Computed values

| Formula | Symmetry | Case | Functional | Remark | Result |
|---|---|---|---|---|---|
| SrV3O8 | C2/m | - | LDA | - | net magnetic moment μ 0.1 μ_B/atom |
| AsP5 | - | neutral P vacancy (V_P) (site 4 of 5) in a sheet, simulation box of 30 atoms | LAK | - | calculated widest band gap in the vicinity of the Fermi level 0.846 eV; calculated gap between the highest occupied and lowest unoccupied levels 0.846 eV |
| In5GaAl2N2P6 | Cm | - | HSE06 | doubtful: it includes the strain energy of another functional's geometry | mixing enthalpy with respect to R3m Ga3AlNP3 and R3m In3AlNP3 -24.26 meV/atom |
| TaRh2 | Pnma | - | PBEsol | doubtful: it relaxed to a cell whose proportions differ from the given one's by over 8% | V/N 15 Å^3/atom |
| Rb2NaHgF6 | I4/m | (1 0 0) surface plane, 9.2 Å thick | PBEsol | - | near-Fermi-level density of states (DOS, window half-width ≈ 0.2 eV) 0.938 states/eV per atom |
| ordered GaP0.5As0.5 | - | (010) thin film, film thickness ca. 14 Å, Miller–Bravais indices {11-20} in the hexagonal parent, Sb substitution at the outermost As positions | HSE06 | - | calculated minimum direct band gap 1.365 eV |
| In2Ga3AlN6 | R3 | neutral antisite Ga on the In sublattice (Ga_In) (site 1 of 2), simulation box of 24 atoms | SOGGA11-X | - | calculated widest band gap in the vicinity of the Fermi level 4.402 eV; calculated gap between the highest occupied and lowest unoccupied levels 4.402 eV |
| Na6CdGe2 | C2/m | Cd-site Al (Al_Cd), 1/4 substitution | r2SCAN+SOC | doubtful: it includes the strain energy of another functional's geometry | substitutional energy 0.4 eV |
| YIr2B2 | Fddd | (0 1 0) surface plane, 6.9 Å thick | LDA | - | near-Fermi-level density of states (DOS, window half-width ≈ 0.2 eV) 0.513 states/eV per atom |
| Sr2Pt3Al4Ge | P-4m2 | Ge-site Zn (Zn_Ge), 1/4 substitution | PBEsol | doubtful | substitutional energy 0.2 eV |
| Zr2B | R-3m | C substituting for B, 1 in 8 | PBEsol | - | near-Fermi-level density of states (DOS, window half-width ≈ 0.4 eV) 0.689 states/eV per atom |
| VMoGe4 | Cmme | - | rSCAN | doubtful: it includes the strain energy of another functional's geometry | formation energy -0.1 eV atom⁻¹ |
| Cr3NAs | I4/mcm | - | HSE06 | - | net magnetic moment μ 0.7 μ_B/atom |
| Mg2Ir5B2Ge | P4/mbm | Ge-site Sb (Sb_Ge), 1/4 substitution | HISS | - | near-Fermi-level density of states (DOS, window half-width ≈ 0.4 eV) 0.098 states/eV per atom |
| Y3ScAl4 | P4/mmm | (1 1 0) surface plane, 12.4 Å thick | r2SCAN+D3(BJ)-ATM | - | calculated band gap 0.0 eV |
| Ba5Nb4O15 | P-3m1 | Nb-site Pd (Pd_Nb) (3-fold site), 1/4 substitution | optB88-vdW | doubtful: it includes the strain energy of another functional's geometry | substitutional energy 10.2 eV |
| BaIr2PdGa4 | R-3m | (11-20) surface, 4.3 Å film | HSE06 | - | calculated band gap 0.0 eV |
| Rb3Mn2Br7 | I4/mmm | (001) surface, 13.6 Å film | r2SCAN | not the ground state | surface energy γ 0.1 J m-2 |
| BaSrBi4O12 | C2/m | - | vdW-DF3-opt1 | - | average electron effective mass 0.40 m0 |
| RaB2PbO6 | R-3 | - | r2SCAN | - | lattice parameter a 5.150 Å; c-axis lattice parameter 18.60 Å |
| Hf4Ru7Ge6 | Im-3m | Hf-site Nb (Nb_Hf), 1/8 substitution | rev-vdW-DF2 | - | near-Fermi-level density of states (DOS, window half-width ≈ 0.4 eV) 0.562 states/eV per atom |
| ScAu8Ag2 | - | (100) film, about 14 Å thick (on the ordered crystal's own axes) | PBEsol | - | lattice parameter a 4.066 Å; b-axis length 6.477 Å; mean nearest-neighbour (NN) spacing 2.809 Å; thickness excluding van der Waals radii 13.17 Å |
| NaBH3 | P-1 | Na-site Li (Li_Na), 1/12 substitution | r2SCAN | - | substitutional energy 0.1 eV |
| Sn2PtS6 | R-3 | freestanding sheet, 1-layer | rev-vdW-DF2 | - | formation energy -0.5 eV atom⁻¹ |
| MnCu2TeO6 | R3 | neutral Cu vacancy (V_Cu) (3-fold site), simulation box of 40 atoms | PBEsol | doubtful: the cells may differ in a second way, such as a distortion that only some of them made, so their differences needn't come from the stated change | maximum displacement of a host atom from its unrelaxed position 0.613 Å |
| Pb2Sn3HgTe6 | P-1 | neutral Sn-on-Te antisite (next to 2 Hg, 1 Pb and 3 Sn), 36-atom cell | r2SCAN | - | mean outward displacement of first-shell atoms from the defect site -0.043 Å; maximum displacement of a host atom from its unrelaxed position 0.270 Å |
| Sc2CoAs | Amm2 | - | PBEsol | - | bulk elastic modulus 112 GPa |
| Ca2Ni3GaGe4 | P-4m2 | neutral Ni vacancy (V_Ni) (4-fold site), simulation box of 30 atoms | r2SCAN | - | mean outward displacement of first-shell atoms from the defect site 0.129 Å; maximum displacement of a host atom from its unrelaxed position 0.176 Å |
| MoNi5 | Cmmm | - | PBEsol | without LO-TO splitting | highest Γ-point phonon frequency 274 1/cm |
| Ni2InGa2 | - | (10-10) film, about 11 Å thick (on the ordered crystal's own axes), with Zn for the outermost Ga | r2SCAN-L | - | near-Fermi-level density of states (DOS, window half-width ≈ 0.2 eV) 0.480 states/eV per atom |
| CaPS3 | - | Ge substituting for P in a sheet, 1 in 6 | HSE06 | - | total magnetization of the cell 1 μB |
| NbRhCoGa | I-4m2 | - | PBEsol | - | formation energy -0.5 eV atom⁻¹ |